Computed values

Compound & Space group & System & Method & Remark & Result \\
\hline
surface step Al(acac)(CH$_{3}$)* → Al(CH$_{3}$)* + acac* on NiAl(100), Al-terminated slab & - & acac: acetylacetonate & harmonic transition-state theory on r2SCAN+rVV10//rev-vdW-DF2 & the same calculation in rev-vdW-DF2 missed its lab check on barriers & lg(k$_{fwd}$/s⁻¹) at 200 °C 1.4; lg(k$_{fwd}$/s⁻¹) at 300 °C 3.6; lg(k$_{fwd}$/s⁻¹) at 400 °C 5.2; log10 k$_{b}$ (s⁻¹ per site, unit coverages) at 300 °C 5.1 \\
β-Si3N4(10-10) with 4.5 NH2 and 4.5 NH per nm² & - & etch step (*N)3SiF + HF(g) → (*N)2SiF2 + *NH (HF breaking the Si-N back bond), 1.32 nm² cell & HSE06-D3(BJ)//r2SCAN+rVV10 & not checked against measurements & adsorption energy ΔE$_{ads}$ of the unreacted species (more negative = more strongly bound) -0.91 eV; reaction energy from separated reactants to product -0.30 eV; reaction energy from separated reactants to product at the most favorable site found -0.49 eV \\
GaSe-supported SnSSe layer (S-Sn-Se bottom to top) in AbbA BaC registry & - & stacking sequence read from the bottom up, capital letters denote anions, lattice-matched by strain & rev-vdW-DF2 & not checked against measurements & electrostatic potential step Δφ across the slab (vacuum above minus below) 170.2 mV; ω$_{shear}$ (rigid layers) 14.9 cm^-1; rigid-layer LBM frequency 28.0 cm^-1 \\
silicon carbodiimide nitride & Aea2 & Sn$_\text{C}$ & DFT-r2SCAN & - & nearest-neighbour Sn–N distance, charge state +2 1.94 Å; Sn off-site displacement, q = +2 1.76 Å; nearest-neighbour Sn–N distance, charge state +1 1.93 Å; Sn off-site displacement, q = +1 1.14 Å; nearest-neighbour Sn–N distance, charge state 0 1.86 Å; Sn off-site displacement, q = 0 0.63 Å \\